Computed values

| Crystal | Space group | Case | Functional | Remark | Result |
|---|---|---|---|---|---|
| ScIrSb | #216 | - | r2SCAN+rVV10 | - | density 9.58 g/cm³; energy above competing phases -68 meV/atom; cohesive energy 5.82 eV/atom; states at Fermi level 0.81 per eV per atom |
| SnSi2O6 | #15 | - | DFT-r2SCAN | - | bulk modulus 109 GPa |
| TaNbO3F3 | #160 | - | DFT-r2SCAN | - | spin polarisation of the current, negative for the minority spin 0.00 %; lowest plasma frequency of any direction 0.89 eV; highest plasma frequency of any direction 3.32 eV; resistivity times mean free path 29.2 10⁻¹⁶ Ω m²; resistivity times mean free path, along the best axis 20.2 10⁻¹⁶ Ω m²; resistivity times mean free path, along the worst axis 270.9 10⁻¹⁶ Ω m² |
| barium orthotellurate | #9 | - | DFT-r2SCAN | - | computed least direct gap 4.13 eV |
| BaIn2O4 | #33 | (001) surface | DFT-r2SCAN | may be polar | surface energy 0.91 J/m2 |
| Cu2NiTiO4 | #12 | - | r2SCAN+U, with HSE06's ε∞ | - | highest vibration at Γ, with the longitudinal shift 758 cm⁻¹; static birefringence 4.39 |
| Ta3Mo3N4 | P4mm | - | r2SCAN, intrinsic part, bands filled at 300 K | two meshes differ by 20 | spin Hall conductivity in r2SCAN with the spin along its own flow 10 ħ/e S/cm |
| Ta2NbRe2 | I4/mmm | - | DFT-r2SCAN | - | magnetic moment 0.00 μB/atom |
| MnSiN2 | Pna21 | - | DFT-r2SCAN | - | formation energy -1.04 eV/atom |
| Cs4NbInP4 | #18 | - | DFT-r2SCAN | - | volume 35.1 Å³/atom |
| LiAuIn | #194 | - | DFT-r2SCAN | - | magnetic moment 0.00 μB/atom |
| MgCdCl4 | P2/m | temperature: 300 | HSE06+D3 | - | lattice thermal conductivity along c at 300 K by the Boltzmann equation in HSE06 1.30 W/(m K) |
| Ba3LaZr2Ti2N8 | #12 | - | r2SCAN+rVV10, for the best-conducting or the mean polarisation | - | energy of the lowest plasmon for the best-conducting or the mean polarisation 1.05 eV |
| ordered Ga0.2Al0.8N | #160 | temperature: 300, grain: 20 | DFT-r2SCAN | - | lattice thermal conductivity in its best direction at 300 K by the Boltzmann equation in r2SCAN 168.05 W/(m K); mean lattice thermal conductivity with one isotope of each element at 300 K by the Boltzmann equation in r2SCAN 137.38 W/(m K); share of the heat-carrying phonons' scattering that is by four-phonon collisions at 300 K by the Boltzmann equation in r2SCAN 2.0 %; free path beyond which half of the heat is carried at 300 K by the Boltzmann equation in r2SCAN 129.9 nm; lattice thermal conductivity along a at 300 K by the Boltzmann equation in r2SCAN 168.05 W/(m K); lattice thermal conductivity along b at 300 K by the Boltzmann equation in r2SCAN 168.05 W/(m K) |
| YGaTe2 | #166 | - | r2SCAN+rVV10 | - | volume 30.7 Å³/atom |
| YBi3Te6 | #166 | - | DFT-HSE06 | - | computed least direct gap 1.33 eV |